DFT results

compound	space group	theory	bulk modulus [GPa]
Ag3TeSe4	Pmn2_1, orthorhombic	MACE-MPA-0 (machine-learned potential)	29